CsIBr2 (space group #166); MACE-MPA-0 (machine-learned potential); E_form: -1.2 eV/atom
In3Al3PAs5 (space group #146), neutral vacant In site, 24-atom simulation cell; N12 (remark: doubtful: the moment doesn't fit the electron count, so bands are partly filled on this k-mesh); total magnetic moment per cell: 0.900 μB; maximum local spin moment: 0.244 μB
Sb2Te3 (space group #43), (110) surface, d_slab = 9.5 Å; HSE12; CBM depth below vacuum: 3.8 eV
Sc3PTe (space group P21/m); DFT-PBEsol; lowest zone-centre optic mode frequency (negative when imaginary): 80.61 cm-1